First-principles data

formula & space group & theory & result \\
\hline
MgTiNi$_2$Bi$_2$ & I$\bar{4}$2d & r2SCAN & gap slope with pressure 4.0 meV/GPa; theoretical gap slope with log volume -0.40 eV; theoretical least direct gap slope with log volume -0.01 eV; hydrostatic bulk modulus 99.4 GPa \\
Na2TlNpCl6 & R3 & HSE06 & theoretical band gap 3.8 eV \\
Tl$_2$BiW$_3$O$_{12}$ & R$\bar{3}$m & r2SCAN & states at the Fermi level 0.16 per eV per atom \\
RbCaUCl6 & P-31c & r2SCAN+U & electrons per atom (filled shells, Rb 4p) 6.0; band centre from the valence band top (filled shells, Rb 4p) -11.33 eV; electrons per atom (filled shells, U 6d) 1.6; electrons per atom (filled shells, U 5f) 3.2; band centre from the valence band top (filled shells, U 5f) -0.07 eV; electrons per atom (filled shells, Cl 3p) 5.6 \\